Computed values

* Ge3Te4 (R-3m), sheet, 1 layer: DFT (r2SCAN) (remark: doubtful) density of states within about 0.2 eV of the Fermi level 0.553 states/eV per atom
* Sr3Ta2O7 (I4/mmm), V substituting for Ta, 1 in 4: hybrid DFT (HSE06) density of states within about 0.4 eV of the Fermi level 0.099 states/eV per atom, spin polarisation near the Fermi level -16.54 %, net spin moment of the cell 3.166 μB, largest spin moment on one atom 2.212 μB
* BiIn5Ag2Ni2 (P3m1): HISS computed band gap 0.0 eV
* CrMoNb6 (I4/mmm), (100) surface plane, thickness t = 6.8 Å: DFT (r2SCAN) (remark: doubtful) spin polarisation near the Fermi level 10.43 %, largest spin moment on one atom 3.225 μB
* Sr3Bi2 (R-3), Te substituting for Bi, 16.7% Te: B1WC (remark: doubtful: the moment doesn't fit the electron count, so bands are partly filled on this k-mesh) net spin moment of the cell 0.750 μB, largest spin moment on one atom 0.020 μB
* V3Zr2Hf3N8 (R3m), carbon substitutional on nitrogen (C_{N}) (site 3 of 8), dopant: C, 12.5%: DFT-LDA (remark: doubtful: the cell's symmetry or starting geometry may have kept it from a lower structure) density of states within about 0.4 eV of the Fermi level 0.546 states/eV per atom
* InGa5S6 (P3m1), Sn substituting for In, 1 in 4: r2SCAN+D3(BJ) substitution energy 1.7 eV
* rhombohedral β-CuCNS, molybdenum substitutional on copper (MoCu), 1 out of 8: r2SCAN+rVV10 substitution energy 3.3 eV
* SnHgSr (Cmc2_1), neutral interstitial carbon atom (C_{i}), supercell size: 24 atoms, reference: pure elements: DFT (PBEsol) (remark: doubtful: the cells may differ in a second way, such as a distortion that only some of them made, so their differences needn't come from the stated change) formation energy 3.6 eV
* AuV5 (Cmmm), neutral gold-on-vanadium antisite (Au_{V}) (site 2 of 3), 24 atoms/cell: DFT (r2SCAN) density of states within about 0.4 eV of the Fermi level 0.980 states/eV per atom
* IrSc3O (Cmcm): hybrid DFT (HSE06) density of states within about 0.4 eV of the Fermi level 0.527 states/eV per atom
* Zn8Pd (I4/mmm), silver substitutional on zinc (AgZn) (next to 2 Pd and 10 Zn), 1 out of 24: r2SCAN+D3(BJ)-ATM density of states within about 0.4 eV of the Fermi level 0.223 states/eV per atom